1. NaN3 [I-4m2]: HSE theoretical direct band gap 5.58 eV
2. YGa2 [P6/mmm]: r²SCAN minimum over directions of the r2SCAN phonon-limited resistivity ρ at 300 K 23.10 micro-ohm cm, resistivity ratio of the least conductive to the most conductive direction at the r2SCAN level 2, phonon-limited resistivity at 77 K from the Ziman formula (r2SCAN) 5.55 micro-ohm cm, temperature coefficient of the phonon-limited resistivity at 300 K in r2SCAN 0.35 % per K, r2SCAN Drude scattering time τ at 300 K 7.7 fs, plasma energy ħω_p (r2SCAN) 4.78 eV
3. Na₂CO₃ [C2/m]: r²SCAN magnetic moment per atom 0.00 μB per atom
4. CrB-type NbB: r²SCAN plasma energy ħω_p (r2SCAN) 4.90 eV, r2SCAN resistivity of a square wire of width 8 nm at 300 K 24.0 micro-ohm cm, electron-phonon resistivity at 77 K in the Ziman approximation 0.62 micro-ohm cm, temperature coefficient of the phonon-limited resistivity at 300 K in r2SCAN 0.46 % per K, r2SCAN Drude scattering time τ at 300 K 21.0 fs, resistivity ratio of the least conductive to the most conductive direction at the r2SCAN level 1.53